DFT results

We ran r²SCAN+rVV10 on ordered Ta₀.₅Nb₀.₅S₂ [P6̄m2] and found that its formation energy is -1.22 eV/atom.

We ran r²SCAN+rVV10 on AgBrCl₆ [R3̄] and found that its net magnetic moment is 0.00 μB/atom.